Task: estimate the r2SCAN+SOC result for a neutral Rh vacancy in La4Rh3 (I-43d) (28-atom cell) (remark: doubtful: the average over energy may be far from the value at the Fermi level itself, and can even change the other way).
Answer: DOS within ~0.4 eV of EF 0.610 states/eV per atom

Task: estimate the r2SCAN+SOC result for a Sb_Se center in CuIn₂AsSe₂ (I4̄m2) (1 in 10).
Answer: substitutional energy 1.5 eV

Task: estimate the PBEsol+DMFT result for the (101) face of Ti₄NbGa₃ (I4/mcm) (4.5 Å film).
Answer: maximum long-time d-shell magnetic moment in the paramagnetic phase 0.347 μB, highest instantaneous on-site magnetic moment of the d electrons 1.772 μB and quasiparticle mass renormalisation 1.234

Task: estimate the r²SCAN result for Ba₅CaMg₄ (P4/mmm).
Answer: DOS within ~0.2 eV of EF 1.037 states/eV per atom

Task: estimate the r²SCAN result for a 2D slab of Pt₃Se₄Te₂ (remark: doubtful).
Answer: E_vac − E_VBM 5.2 eV

Q: What does PBEsol give for the (100) face of KGeF₃ (P2₁/m) (13.5 Å film)?
A: The E_vac − E_VBM is 5.2 eV.

Task: estimate the OFR2 result for a Cl_P center in Rh₄SiP (R3̄m) (1 in 4).
Answer: DOS within ~0.4 eV of EF 0.514 states/eV per atom

Task: estimate the PBEsol result for a Co_W (q = 0) center in W₂CoPt (I4/mmm) (36-atom cell, from the pure elements).
Answer: formation energy E_f 0.3 eV

Q: What does HSE06 give for Na₄Cd₄As₃P (P4̄3m)?
A: The formation energy per atom is -0.4 eV/atom.

Task: estimate the r²SCAN result for In₂Ge (Fm3̄m).
Answer: avg. Fermi velocity vF 8.947 10⁵ m/s

Q: What does PET-MAD-S 1.6 (machine-learned potential) give for MoW₂VSe₅Te₃ (Pm) (remark: doubtful: it includes the strain energy of another functional's geometry)?
A: The formation energy per atom is -0.5 eV/atom.

Task: estimate the LDA result for the (110) face of WAlO₄ (C2/m) (14.5 Å film).
Answer: EA 5.0 eV